First-principles data

[RPBE on rescaled r2SCAN geometries] Mo (molybdenum) (Im-3m, #229), unsupported 0.22-nm-thick nanosheet with (110) faces, made, 1 atomic layer (remark: the relaxation wasn't fully converged; functionals differ widely on its moments): electronic density of states at the Fermi energy, N(E_F) = 2.21 states/(eV atom)
[CCSD(T)//ωB97X-D3(BJ)] gas-phase reaction of Ru(CO)3 with CH4 giving the oxidative-addition product RuH(CH3)(CO)3 (remark: the same calculation in ωB97M-V missed its lab check on transition metals' reaction enthalpies): enthalpy change of the reaction at 298 K = -61.3 kJ mol⁻¹
[transition-state theory on r2SCAN+rVV10] amorphous Al2O3 film surface with an areal OH density of 7.2/nm², reaction O-H* + B2H6 → O-B2H5* + H2, 1.11 nm² cell, gas at 10 Pa (remark: this method missed its lab check on sticking probabilities; a higher saddle may lie on the way; one patch of a glass that a learned potential made; other bonds change too; the slab has a lower form): log10 of the reverse rate constant in s⁻¹ at 250 °C = 0.5, log10 of the probability of reaction per gas-surface collision at 250 °C = -6.0
[PBE0-D3(BJ)//ωB97X-D3(BJ)] complex formed between MoCl4 and SiH3 prior to the gas-phase abstraction yielding MoCl3 and SiH3Cl, quartet (remark: not checked against measurements): enthalpy at 298 K with respect to the infinitely separated reactants = -60.0 kJ mol⁻¹